Calculations on the reaction [C4H4N]* + Hf(NMe2)4 → NMe2* + [C4H4N]Hf(NMe2)3 (Hf(NMe2)4 = tetrakis(dimethylamido)hafnium) at a full inhibitor layer of pyrrole (bound by pyrrole + OH* → C4H4N* + H2O; 3.3 per nm²), less one molecule per cell, on amorphous HfO2 with 6.7 OH per nm² (1.19 nm² cell, gas at 10 Pa) with transition-state theory on rev-vdW-DF2//r2SCAN+rVV10 (remark: not checked against measurements; from a constrained structure, not a true saddle; one patch of a glass that a learned potential made; the products lie above the transition state; with estimated vibrations) yield a log10(k/s⁻¹) from the adsorbed state at 250 °C of 2.6.